We ran DFT-r2SCAN on ScZr2S (space group P42/n) and found that its net magnetic moment μ is 0.00 Bohr magnetons per atom.
We ran DFT-r2SCAN on NaTi2N3 (space group P-3m1) and found that its calculated density is 4.20 g/cm³, its E_hull (compound itself excluded from the hull) is -67 meV per atom and its cohesive energy is 5.64 eV/atom.
We ran r2SCAN+rVV10 on In₇P₅Te₃ (space group R3m) and found that its enthalpy of formation is -0.34 eV/atom.
When a neutral In monovacancy (VIn) in InTlNa₂S₄ (space group P2/m) (In-rich) is calculated with DFT-r2SCAN, the defect formation enthalpy ΔHf is 4.26 eV.
We ran DFT-r2SCAN on HfMgO₃ (space group R3c) and found that its modulus of elasticity in shear is 98 GPa and its modulus of elasticity in tension is 247 GPa.
We ran a fit to the RPA's screening (on r2SCAN's bands) on CdCuAgSiSe₄ (space group I4̄) and found that its screening parameter μ is 1.21 Å⁻¹.
We ran LAK on Al₃Zn₃₄Sr₁₈P₃₅ (space group P3m1) and found that its enthalpy of formation is -0.81 eV/atom.
We ran DFT-r2SCAN on Pd₃Ni₂Mn (space group P3̄m1) and found that its calculated density is 10.01 g/cm³, its cohesive energy is 4.30 eV/atom and its density of states at the Fermi energy is 0.601 per eV per atom.
We ran DFT-HSE06 on K2BeSiS4 (space group P2/c) and found that its calculated Eg is 4.35 eV.
We ran DFT-r2SCAN on the (110) surface of CoIrZnAl (space group F-43m) and found that its H₂O adsorption energy ΔE_ads in the molecular state from r2SCAN is -0.55 eV.
We ran DFT-r2SCAN on Pt₄NiCo (space group P3m1) and found that its modulus of elasticity in shear is 88 GPa and its modulus of elasticity in tension is 236 GPa.
When Ru₄TiCr₃La₈O₂₄ (space group P1̄) is calculated with DFT-r2SCAN, the V/N is 12.2 A^3/atom.